We ran rev-vdW-DF2//r²SCAN+rVV10 on imidazole adsorbed on amorphous SiO<sub>2</sub> surface bearing 4.1 OH groups per nm² (lateral cell area: 1.45 nm²) (remark: not checked against measurements; one patch of a glass that a learned potential made; the slab has a lower form) and found that its molecular adsorption energy (negative if bound) is -1.28 eV.